{"compound": "CdGeI6", "space_group": "P312", "system": "sheet, 3 layers", "method": "PBE+D3", "electron affinity [eV]": 5.9}